DFT results

Q: What does WC give for Ba2GaNbO6 in Fm-3m, cubic (remark: doubtful: it includes the strain energy of another functional's geometry)?
A: The E_form is -2.8 eV/atom.

Task: estimate the PBEsol result for CrAuTe4 in P2/m.
Answer: E_form -0.1 eV/atom

Task: estimate the PET-OMat-S (machine-learned potential) result for Sn3Ge4SeTe6 in C2/m.
Answer: E_form -0.2 eV/atom

Q: What does PBEsol give for Ag3In4 in R-3m, rhombohedral?
A: The E_form is 0.0 eV/atom.

Q: What does RPA@r2SCAN give for LiIr2CuO6 in R3, rhombohedral (remark: doubtful: it includes the strain energy of another functional's geometry)?
A: The E_form is -0.9 eV/atom.

Q: What does TM give for Mo2NbTe6 in C2/m, monoclinic (remark: doubtful: it includes the strain energy of another functional's geometry)?
A: The E_form is -0.3 eV/atom.

Q: What does MS-PBEl give for ZrTaSTe3 in P3m1, trigonal (remark: doubtful: it includes the strain energy of another functional's geometry)?
A: The E_form is -0.7 eV/atom.

Q: What does r2SCAN+D4 give for GaAl2C in P6_3/mmc, hexagonal?
A: The E_form is -0.1 eV/atom.

Q: What does HSE06 give for Ge2PbCl7F in Cm, monoclinic (remark: doubtful: it includes the strain energy of another functional's geometry)?
A: The E_form is -1.1 eV/atom.

Task: estimate the rVV10 result for Mo2Zr2S5Te3 in P3m1, trigonal.
Answer: E_form -0.9 eV/atom

Task: estimate the MS1 result for Zr2C in P-3m1 (remark: doubtful: it includes the strain energy of another functional's geometry).
Answer: E_form -0.6 eV/atom

Task: estimate the PET-OMat-S (machine-learned potential) result for Ba2ZnMg in Imm2, orthorhombic.
Answer: E_form -0.1 eV/atom

Q: What does r2SCAN give for Pb4GeS4Se in R3m, rhombohedral?
A: The E_form is -0.6 eV/atom.

Q: What does r2SCAN+rVV10 give for HfZrV2Se2Te6 in Pm, monoclinic (remark: doubtful: it includes the strain energy of another functional's geometry)?
A: The E_form is -0.8 eV/atom.

Q: What does SevenNet-0 (machine-learned potential) give for UV2 in Fd-3m?
A: The E_form is 0.2 eV/atom.

Q: What does rVV10 give for chromium sulfide bromide (CrSBr) in C2/m, monoclinic?
A: The E_form is -0.9 eV/atom.

Q: What does MS0 give for TiNbSb in P4/nmm, tetragonal?
A: The E_form is -0.4 eV/atom.

Task: estimate the r2SCAN result for TaTi5 in P6/mmm, hexagonal.
Answer: E_form 0.0 eV/atom

Task: estimate the AM05 result for YFeIn5 in P4/mmm, tetragonal (remark: doubtful: it includes the strain energy of another functional's geometry).
Answer: E_form -0.2 eV/atom

Q: What does HSE06 give for Ni3Cu3Ga2 in Pmmm?
A: The E_form is -0.2 eV/atom.

Q: What does RPA@PBEsol give for Nb2MoRu in P4/mmm, tetragonal (remark: doubtful: it includes the strain energy of another functional's geometry)?
A: The E_form is -0.3 eV/atom.

Q: What does HSE06 give for CsNa2Sb in R-3m, rhombohedral?
A: The E_form is -0.5 eV/atom.

Task: estimate the MACE-MPA-0 (machine-learned potential) result for BaCdSb2 in P4/nmm, tetragonal.
Answer: E_form -0.6 eV/atom

Q: What does MACE-MPA-0 (machine-learned potential) give for WGe in P4/nmm?
A: The E_form is 0.1 eV/atom.

Task: estimate the HSE06 result for YTeS in Cm, monoclinic.
Answer: E_form -1.6 eV/atom

Task: estimate the LDA result for Sn4Ge2Se3Te3 in P2/m, monoclinic.
Answer: E_form -0.2 eV/atom

Q: What does MACE-MPA-0 (machine-learned potential) give for MgAu5 in P-62m?
A: The E_form is -0.3 eV/atom.

Q: What does r2SCAN+rVV10 give for W2MoSe2Te4 in P3m1?
A: The E_form is -0.3 eV/atom.

Q: What does PBEsol give for Ca2Au3P in R-3m, rhombohedral?
A: The E_form is -0.6 eV/atom.

Task: estimate the RPA@r2SCAN result for tungsten digermanide (WGe2) in P6_222, hexagonal.
Answer: E_form 0.1 eV/atom

Q: What does LDA give for Ti4FeAl2O in P-3m1, trigonal (remark: doubtful: it includes the strain energy of another functional's geometry)?
A: The E_form is -1.0 eV/atom.

Task: estimate the PBEsol result for Ca3MgO12 in C2, monoclinic.
Answer: E_form -1.5 eV/atom